First-principles data

gas-phase reaction cyclo[C(CH3)(SiCl3)CHCHCHCH] → cyclo[C(SiCl3)CHCHCHCH] + CH3 by a collision-limit estimate on PBE0-D3(BJ) with Lindemann falloff (remark: not checked against measurements) → log10 of an upper bound on the rate constant in s⁻¹ at 300 °C, in 100 Pa of N2 -7.0
the gas-phase reaction CH3CH2CH2N(CH3)CH3 → CH3N(CH2)CH3 + C2H5 by a collision-limit estimate on CCSD(T)//PBE0-D3(BJ) with Lindemann falloff (remark: not checked against measurements) → log10 of an upper bound on the rate constant in s⁻¹ at 300 °C, in 100 Pa of N2 -9.9
gas-phase reaction Al(CH3)ClF → Al(CH3)F + Cl by a collision-limit estimate on ωB97M-V//PBE0-D3(BJ) with Lindemann falloff (remark: not checked against measurements) → log10 of an upper bound on the rate constant in s⁻¹ at 300 °C, in 100 Pa of N2 -29.6
gas-phase reaction MoOCl → MoO + Cl by a collision-limit estimate on CCSD(T)//PBE0-D3(BJ) with Lindemann falloff (remark: not checked against measurements) → log10 of an upper bound on the rate constant in s⁻¹ at 300 °C, in 100 Pa of N2 -31.9
gas-phase reaction cyclo[C(CCH2)CHCHCHCH] → cyclo[C(CCH)CHCHCHCH] + H by a collision-limit estimate on PBE0-D3(BJ) with Lindemann falloff (remark: not checked against measurements) → log10 of an upper bound on the rate constant in s⁻¹ at 300 °C, in 100 Pa of N2 -13.9
gas-phase reaction Ta(CH3O)5 → Ta(CH3O)4 + CH3O by a collision-limit estimate on ωB97M(2)//PBE0-D3(BJ) with Lindemann falloff (remark: not checked against measurements) → log10 of an upper bound on the rate constant in s⁻¹ at 300 °C, in 100 Pa of N2 -19.9
gas-phase reaction ScCp3 → ScCp2 + Cp by a collision-limit estimate on ωB97M(2)//PBE0-D3(BJ) with Lindemann falloff (remark: not checked against measurements) → log10 of an upper bound on the rate constant in s⁻¹ at 300 °C, in 100 Pa of N2 -7.1
the gas-phase reaction AlClF2 → AlClF + F by a collision-limit estimate on ωB97M(2)//PBE0-D3(BJ) with Lindemann falloff (remark: not checked against measurements) → log10 of an upper bound on the rate constant in s⁻¹ at 300 °C, in 100 Pa of N2 -43.4
gas-phase reaction SiCl2I2 → SiCl2I + I by a collision-limit estimate on CCSD(T)//PBE0-D3(BJ) with Lindemann falloff (remark: not checked against measurements) → log10 of an upper bound on the rate constant in s⁻¹ at 300 °C, in 100 Pa of N2 -10.8
gas-phase reaction SiH3OCH(CH3)2 → SiH3OCHCH3 + CH3 by a collision-limit estimate on r²SCAN-D4//PBE0-D3(BJ) with Lindemann falloff (remark: not checked against measurements) → log10 of an upper bound on the rate constant in s⁻¹ at 300 °C, in 100 Pa of N2 -10.4
the gas-phase reaction Al(C2H5)F2 → Al(C2H5)F + F by a collision-limit estimate on r²SCAN-D4//PBE0-D3(BJ) with Lindemann falloff (remark: not checked against measurements) → log10 of an upper bound on the rate constant in s⁻¹ at 300 °C, in 100 Pa of N2 -41.5
gas-phase reaction Al(iPr-amd)Cl2 → Al(iPr-amd)Cl + Cl, iPr-amd: N,N'-diisopropylacetamidinate by a collision-limit estimate on ωB97M(2)//PBE0-D3(BJ) with Lindemann falloff (remark: not checked against measurements) → log10 of an upper bound on the rate constant in s⁻¹ at 300 °C, in 100 Pa of N2 -30.4
the gas-phase reaction Rh(acac)(cod) → Rh(CH3)(cod) + CH3C(O)CHCO, acac: acetylacetonate, cod: 1,5-cyclooctadiene by transition-state theory on PBE0-D3(BJ) with Lindemann falloff (remark: the same calculation in ωB97M-V missed its lab check on main-group rates; the saddle lies below the separated products; a bond opens before this saddle, over an unknown barrier) → log10 of an upper bound on the rate constant in s⁻¹ at 300 °C, in 100 Pa of N2 -6.2
gas-phase reaction cyclo[C(CH2CH3)(SiCl3)CHCHCHCH] → cyclo[C(SiCl3)CHCHCHCH] + C2H5 by a collision-limit estimate on ωB97M-V//PBE0-D3(BJ) with Lindemann falloff (remark: not checked against measurements) → log10 of an upper bound on the rate constant in s⁻¹ at 300 °C, in 100 Pa of N2 -5.7
gas-phase reaction CH3N(CH3)CH2CHCH2 → N(CH3)2 + CH2CHCH2 by a collision-limit estimate on ωB97M-V//PBE0-D3(BJ) with Lindemann falloff (remark: not checked against measurements) → log10 of an upper bound on the rate constant in s⁻¹ at 300 °C, in 100 Pa of N2 -4.7
gas-phase reaction CH3C(CH2)NC(CH3)NCCH2 → CH3C(CH2)NCCH3 + CH2CN by a collision-limit estimate on ωB97M-V//PBE0-D3(BJ) with Lindemann falloff (remark: not checked against measurements) → log10 of an upper bound on the rate constant in s⁻¹ at 300 °C, in 100 Pa of N2 -2.3